Calculated properties

| crystal | symmetry | theory | density [g/cm³] | mean distance to the nearest neighbour [Å] | lattice constant a [Å] | lattice constant b [Å] | lattice constant c [Å] | β of the conventional cell [°] |
|---|---|---|---|---|---|---|---|---|
| LiHfZrN3 | C2/m | DFT (r2SCAN) | 7.571 | 2.172 | 16.43 | 3.228 | 5.600 | 109.7 |